α-cristobalite SiO2(101) with 4.9 single silanols per nm², reaction O-SiCl3* + H2O + H2O → O-SiCl2(OH)* + HCl + H2O (co-reactant's ligand exchange; following O-H* + SiCl4 → O-SiCl3* + HCl; the grafted Si is bonded to one O of the surface), 1.63 nm² cell | ωB97M-V//r2SCAN+rVV10 with a CCSD(T) cluster correction (remark: not checked against measurements) | E_coads of both molecules before reaction, negative = bound: -1.36 eV | reaction energy ΔE, separated reactants → separated products: -0.15 eV | reaction energy to the adsorbed product state, referenced to the separated reactants, before desorption: -0.96 eV | desorption energy E_des of both volatile products: 0.81 eV
Si(100)-(2×1):H,OH in which every dimer carries one OH and one H and every OH sits on the same side of the row, etch step (*Si)2(*SiH)Si(OH) + HF(g) + HF(g) → (*Si)(*SiH)SiF(OH) + *SiH + HF(g) (HF breaking the Si-Si back bond, with a second HF as the proton's relay), 1.18 nm² cell | ωB97M-V//r2SCAN+rVV10 (remark: not checked against measurements) | total adsorption energy of both molecules before reaction, negative if bound: -1.33 eV | overall reaction energy, separated reactants to separated products: -1.01 eV | reaction energy to the adsorbed products, referenced to the separated reactants, excluding desorption: -1.30 eV | energy to desorb the gaseous product: 0.28 eV
β-Si₃N₄(0001) surface with 6.0 NH₂ groups and 6.0 NH groups per nm², etch step (*N)2(*NH)SiCl + HF(g) + H2O(g) → (*N)2(*NH)SiF + HCl(g) + H2O(g) (HF replacing Cl, with H2O as the proton's relay), 1.50 nm² cell | HSE06-D3(BJ)//r2SCAN+rVV10 with a CCSD(T) cluster correction (remark: not checked against measurements) | total adsorption energy of the two co-adsorbed reactants (negative for exothermic adsorption): -1.00 eV | overall reaction energy (isolated reactants to isolated products): -0.50 eV | E(adsorbed products) − E(separated reactants): -1.17 eV | combined desorption energy of the two volatile products: 0.67 eV
(2×1) Ge(100) with one hydrogen atom chemisorbed on each atom of the surface dimers, etch step (*Ge)2GeF2 + HF(g) + H2O(g) → (*Ge)GeF3 + *GeH + H2O(g) (HF breaking the Ge-Ge back bond, with H2O as the proton's relay; once the site has reacted with 1 HF), 1.28 nm² cell | HSE06-D3(BJ)//r2SCAN+rVV10 (remark: not checked against measurements) | total adsorption energy of the two co-adsorbed reactants (negative for exothermic adsorption): -0.87 eV | overall reaction energy (isolated reactants to isolated products): 0.06 eV | E(adsorbed products) − E(separated reactants): -0.26 eV | E_des of the gaseous product: 0.32 eV